According to ωB97X-D3(BJ), gaseous Ga(acac)3⁻ (doublet, anion of: tris(acetylacetonato)gallium) has a shortest Ga–O bond length (central atom to ligand) of 1.891 Å, a longest centre–ligand distance r_max(Ga–O) of 2.032 Å, a θ_min(O–Ga–O) of 86 deg and a maximum O-Ga-O angle of 174 deg. At the ωB97X-D3(BJ) level, gaseous Ga(OAc)2 (name: bis(acetato)gallium) shows a shortest Ga–O bond length (central atom to ligand) of 1.986 Å, a longest centre–ligand distance r_max(Ga–O) of 2.120 Å, a θ_min(O–Ga–O) of 64 deg and a maximum O-Ga-O angle of 148 deg.